At the vdW-DF level, Cd substituting for Al in AlVO4 (space group F-43m) (1 in 8) (remark: doubtful: it includes the strain energy of another functional's geometry) shows a substitutional energy of 6.3 eV. According to DFT (PBEsol), the (110) surface of Co2ZnAl3 (space group P4/mmm) (6.1 Å film) (remark: doubtful) has an electron spin polarization in an energy window around E$_{F}$ of -19.40 %. At the v2-sregTM level, a neutral Rh-on-Mg antisite defect (Rh$_{\mathrm{Mg}}$) in MgRh$_{2}$Al (space group P4/mmm) (cell size N$_{atoms}$ = 32) shows a DOS within ~0.4 eV of E$_{F}$ of 0.428 states/eV per atom. According to r2SCAN+D3(BJ), ordered Hf$_{0.5}$Zr$_{0.5}$Se$_{0.25}$S$_{0.75}$Te (space group Cm) has an average nearest-neighbor distance around Se (CN = 3) of 2.716 Å and an average nearest-neighbor distance around S (CN = 3) of 2.592 Å.